Simulation summary

According to HSE12s, Ni3Ag in I4/mmm has a theoretical energy gap of 0.00 eV.
According to DSH, C₁₄H₁₄B₂N₂O₁₂Pt in P-1 (at 6 GPa) has a theoretical energy gap of 4.41 eV.